Calculated properties

With r2SCAN with HSE06 band edges, we obtain for interstitial Mn in InAl7N8 (Cm) (an ordered alloy) (remark: a lower state may be missing; a further charge may be stable; a charge may not be stable) a maximum stable charge state, q$_{max}$ of 4 e.

Calculations on the Hf–Fe complex (Hf$_{Ga}$–Fe$_{Ga}$) in monoclinic Ga$_{2}$O$_{3}$ (lowest-energy structure taken separately for each charge) with HSE (remark: not checked against measurements) yield a charge-state transition level (1+/0) referenced to the VBM of 3.19 eV, a pressure coefficient of the (+1/0) charge transition level with respect to the valence band edge of 18 meV/GPa and a pressure coefficient of the depth of the (+1/0) charge transition level below the conduction band edge of 29 meV/GPa.

With binary-encounter-Bethe (BEB) theory on G0W0 levels//ωB97X-D3(BJ), we obtain for gaseous CHBr2 (name: dibromomethyl radical) (remark: this method missed its lab check) a peak total electron-impact ionisation cross-section of 10.9 Å².

Calculations on substitutional C on the Be site (C$_{Be}$) in wurtzite BeO (q = +2) with r2SCAN + T-matrix (remark: not checked against measurements; the defect's scattering is probably a little low; a charged defect's resonance can depend on the cell's size) yield a lowest-lying phonon scattering resonance frequency, phase-shift derived, sharp or broad of 13 THz.